Calculated properties

Crystal	Space group	Method	Calculated smallest valence-to-conduction band gap at the same k-point [eV]
SrZrSi2O7	C2, no. 5	MGGAC	5.566
TlSnCl3	R-3	MVS	3.634